## monoclinic Ca2W2N5 (C2/m, no. 12)
PET-OMAD-S (machine-learned potential) results
lowest optical phonon at the zone centre (negative if imaginary): 36.93 cm⁻¹

## Zn2SnSiO6 (R3)
SevenNet-l3i5 (machine-learned potential) results
lowest optical phonon at the zone centre (negative if imaginary): 103.8 cm⁻¹